First-principles data

At the DFT-r2SCAN level, CoZn3YO6 in No. 160 shows a max. atomic spin moment ms of 1.880 μB.

According to DFT-PBE, GeSi2O6 in No. 5 (-1.6% uniaxial deformation along [001]) has a cell parameter a of 8.851 angstrom, a b lattice parameter of 5.016 angstrom, a c-axis length of 5.486 angstrom, a crystallographic density Dx of 3.065 g/cc, an average distance from each atom to its closest neighbor of 1.644 angstrom and an avg. transverse strain εT of 0.359 %.

At the DFT-PBEsol level, CsGeI3 in No. 160 ((11-20) biaxial strain, ε = +0.5%) (remark: without LO-TO splitting) shows a highest Γ-point phonon frequency of 132 cm-1.

At the DFT-PBEsol level, ordered In0.4Al0.6P in No. 44 ((100) biaxial strain, ε = +1%) (remark: doubtful) shows an ε(0) of 11.9.